compound, space group, case, functional, remark, result
Si(100)-(2×1) with a monolayer of hydrogen (one H on every dimerized Si), -, "reaction Si-H* + SiH3Me → Si-SiH2Me* + H2 (ligand exchange on a hydrogen-ended surface), 1.18 nm² cell", r²SCAN+rVV10, not checked against measurements; a lower path may exist, "activation energy Ea measured from the adsorbed state 2.42 eV; ΔE‡ relative to separated reactants 2.20 eV; effective activation barrier E_eff (maximum height of any state above any preceding state, desorption included) 2.42 eV"
the aqueous cleavage of the Si-Si bond of SiH2(OH)-SiH3 (a cluster model of silicon) by water (helped by H3PO4), -, "3 further explicit waters, etchant at 1 mol/L, direct path with no adduct", LC-ωPBE-D3(BJ)/SMD//B3LYP-D4, this method missed its lab check, ΔG‡ at 25 °C (maximum rise in G from the reactants or any prior minimum) 129.0 kJ mol⁻¹; log10 of the per-bond transition state theory rate in s⁻¹ at 25 °C in 1 M etchant -9.8
a Si vacancy with N in place of C beside it near the interface of nitrided SiO2 on the polar faces of 4H-SiC, -, "3.2 Å into the 4H-SiC from interface 1, the Si face, (0001), of 4H-SiC against nitrided SiO2", r2SCAN, one site in one model; the defect moves or rebonds away from this site; its rebonding leaves an atom further out short of a bond; not checked against measurements, passivation reaction energy (negative if exothermic) exchanging atoms with N2 molecules and graphite (Fermi level at mid-gap of 4H-SiC) -2.95 eV
α-cristobalite SiO2(101) with 4.9 single silanols per nm², -, "band of the Si-O stretch of OH bonded to Si (mixed with the motion of the slab's own bonds; bend of OH bonded to Si; the higher in wavenumber of 2 such; 3 modes per cell) at the reacting site after the step La-O-H* + HfCl4 → La-O-HfCl3* + HCl (earlier: LaCp3 binds at O-H and loses Cp as CpH, then H2O replaces the grafted group's Cp with OH, releasing CpH (twice)), 1.6 nm² cell", r²SCAN+rVV10, such values missed their lab check in r2SCAN+rVV10; the product may have lower forms, ω_harm (lowest mode of the band) 957 cm⁻¹; ω_harm (highest mode of the band) 979 cm⁻¹
"Si-O hydrolysis in Si(NH2)2(OH)-OSiH3 (SiON cluster model, aqueous, H3PO4-assisted)", -, "3 further explicit waters, etchant at 1 mol/L, associative path", ωB97M-V/C-PCM//B3LYP-D4, this method missed its lab check, Gibbs free energy of the fourth intermediate (adduct) relative to the separated reactants at 25 °C -58.6 kJ mol⁻¹
bare Mo(110), -, "band of the symmetric Mo-C stretch of CH2 bonded to two Mo and O (mixed with the skeletal bend at O bonded to C and two Mo; skeletal bend at Mo bonded to C and 10 Mo; one mode per cell) at the reacting site after the step OMe* → H2C=O* + H* (earlier: OMe is adsorbed alone), 1.1 nm² cell", PBEsol, not checked against measurements; the product may have lower forms, IIR per cell (E ⊥ surface) 0.1 km/mol
InAl3P4, P-43m, "gold substituting for aluminum (Au_Al), an ordered alloy", DD-RSH-CAM, -, "E_ZPL (hole capture, initial charge -2) 1.49 eV; lattice relaxation energy for hole capture by the -2 charge state 0.19 eV; average phonon energy ⟨ħω⟩ for hole trapping at a defect of charge -2 33 meV; lower limit of the Huang-Rhys parameter for hole capture at q = -2 5.7; classical activation energy for non-radiative capture of a hole by the defect with charge -2 2.28 eV; photoluminescence peak energy for radiative recombination of a valence-band hole with the defect in charge state -2 1.30 eV"
gas-phase protolysis TaHCp2(OH)2 + H2O → TaCp2(OH)3 + H2, -, -, transition-state theory with Eckart tunneling on ωB97M-V//ωB97X-D3(BJ), this method missed its lab check on rates, base-10 logarithm of the high-pressure-limit probability of reaction per collision at 100 °C -14.7; base-10 logarithm of the high-pressure-limit probability of reaction per collision at 200 °C -12.6; base-10 logarithm of the high-pressure-limit probability of reaction per collision at 300 °C -11.1; base-10 logarithm of the high-pressure-limit probability of reaction per collision at 400 °C -10.0
hfac ligand loss from Rh(hfac)(CO)* to give Rh(CO)* and hfac* on Rh(100), -, hfac: hexafluoroacetylacetonate, rev-vdW-DF2, this method missed its lab check, "ETS − EIS, with the adsorbed reactant as initial state 1.20 eV"
gaseous Si(NH2)(NMe2)2, -, name: amidobis(dimethylamido)silicon, G0W0@ωB97X-D3(BJ)//ωB97X-D3(BJ), not checked against measurements, "ionisation energy of occupied level 13, counted from the highest, degenerate levels grouped 15.3 eV; ionisation energy of occupied level 14, counted from the highest, degenerate levels grouped 15.6 eV; ionisation energy of occupied level 15, counted from the highest, degenerate levels grouped 15.8 eV; ionisation energy of occupied level 16, counted from the highest, degenerate levels grouped 16.5 eV; ionisation energy of occupied level 17, counted from the highest, degenerate levels grouped 17.2 eV; ionisation energy of occupied level 18, counted from the highest, degenerate levels grouped 20.1 eV"
hydroxylated (001) surface of monoclinic HfO2 with 7.6 bridging OH groups per nm², -, "Hf atom (in C4H13HfN2O; bonded to 2 N and O, and to 3 O of the surface) of the adsorbed product of the step O-Hf(NMe2)3* + H2O → O-Hf(NMe2)2(OH)* + HNMe2 (earlier: Hf(NMe2)4 binds at O-H and loses NMe2 as HNMe2), coverage 0.95 per nm²", HSE06 ΔSCF on r²SCAN+rVV10 geometries, "its lab check passed, but had no case like this; the product may have lower forms; less sure for a transition metal in a compound", Hf 4f7/2 chemical shift referenced to the substrate's own Hf 4f7/2 line -0.60 eV
"indium zinc oxide (amorphous, 1 In per 2 Zn)", -, "12 O atoms (those within 4 Å of the defect) at interstitial H (charge -1; as H on metal; nearest metals Zn at 1.8 Å, In at 1.9 Å, In at 2.3 Å, Zn at 2.8 Å and Zn at 3.2 Å)", r2SCAN, "not checked against measurements; a learned potential made the glass; usually not the lowest form at this charge; includes a lasting rearrangement of the glass; without the cell's charged background, about 0.2 eV higher per unit of positive charge", average defect-induced change in the initial-state O 1s binding energy of the same atoms -0.05 eV